Crystal	Symmetry	Theory	Mean atomic volume [Å³ per atom]
Sc3GeO	Pm-3m, cubic	GGA-PBEsol	15.8